As measured, bulk CaO (Fm-3m) has a band gap of 6.9 eV (direct, from optical data). At the HSE06@PBE level, the (001) surface of rock-salt burnt lime (Fm-3m) (4.8 Å thick film) shows a calculated band gap of 4.01 eV.